Computed values

Task: estimate the r2SCAN+rVV10 result for TaBSe in P-3m1.
Answer: net moment 0.00 μB/atom